{"formula": "Na/Ta co-doped BaTiO3 perovskite (2 Na replacing Ba and 2 Ta replacing Ti per 8 f.u.)", "case": "one special quasirandom structure, stress-free", "xc": "LDA", "remark": "not checked against measurements", "energy of formation from the perovskites, 0.75 BaTiO3 + 0.25 NaTaO3 [meV per formula unit]": 87.6}